{"formula": "Tl(NH3)2Cl", "sg": "No. 15", "xc": "HSE", "calculated Eg (direct) [eV]": 4.38, "calculated energy gap including spin-orbit interaction [eV]": 4.26, "calculated direct band gap with SOC [eV]": 4.26}